Calculated properties

Crystal  Case  Functional  Remark  Energy of the highest point on the proposed path relative to the gas-phase reactant [eV]
Al(CH3)Cl2(a) → AlCl2(a) + CH3(a) on the ruthenium (0001) surface  -  RPBE//rev-vdW-DF2  no saddle, as the path falls straight to the products  -0.88
elementary step MoO2Cl2* → MoO2Cl* + Cl* on O-covered Mo(110) with 6.2 preadsorbed O atoms per nm²  A = 1.12 nm²  r2SCAN+rVV10//rev-vdW-DF2  the same calculation in rev-vdW-DF2 missed its lab check on clean surfaces' barriers; the layer rearranges into a higher form than its reference, and a lower one may exist; no saddle, and the path may rise further  -4.39